Simulation summary

At the PBEsol on HSE06 geometries level, Be on Al's site next to interstitial H in wurtzite AlN in P63mc (charge -1, spin 1/2, about Cs symmetry, nucleus: N with 4 Al at 1.87 to 1.92 Å and 1 H at 2.14 Å, 2.14 Å from the atom with the most spin) (remark: this charge is never the stable one) shows an isotropic hyperfine parameter A_iso of ¹⁴N of 9.68 MHz, a ¹⁴N dipolar HFCC A_dip (A∥ = A_iso + 2A_dip) of 2.87 MHz, a C_Q(¹⁴N) of 0.16 MHz and a Voronoi atomic spin population ρ of 0.053 electrons. At the PBEsol on HSE06 geometries level, a defect pair of substitutional fluorine on the nitrogen site and substitutional aluminum on the gallium site in α-GaN (charge +1, spin 1/2, about Cs symmetry, nucleus: N with 4 Ga at 1.94 to 1.95 Å, 1.94 Å from the atom with the most spin, mean of 2 alike) (remark: this charge is never the stable one) shows an isotropic hyperfine parameter A_iso of ¹⁴N of 17.2 MHz, a ¹⁴N dipolar HFCC A_dip (A∥ = A_iso + 2A_dip) of 2.13 MHz and a Voronoi atomic spin population ρ of 0.048 electrons. At the PBEsol on HSE06 geometries level, a nitrogen-on-boron antisite in hexagonal BN (at the measured lattice, charge -1, spin 1/2, about Cs symmetry, nucleus: N with 1 N at 1.42 Å and 2 B at 1.43 to 1.47 Å, 1.42 Å from the atom with the most spin, mean of 2 alike) (remark: a lower, rearranged state exists) shows an isotropic hyperfine parameter A_iso of ¹⁴N of -4.37 MHz, a ¹⁴N dipolar HFCC A_dip (A∥ = A_iso + 2A_dip) of 0.98 MHz, a C_Q(¹⁴N) of 3.45 MHz and a Voronoi atomic spin population ρ of 0.018 electrons.